Simulation summary

crystal; system; theory; remark; eQV_zz/h at the ⁷⁵As nucleus [MHz]; integrated spin magnetization in the atom's Voronoi volume [electrons]
gallium arsenide; B_Ga-V_As complex, charge 0, spin 1/2, about Cs symmetry, nucleus: As with 4 Ga at 2.45 to 2.46 Å, 5.87 Å from the atom with the most spin; r²SCAN on HSE06 geometries; this charge is never the stable one; 9.69; 0.021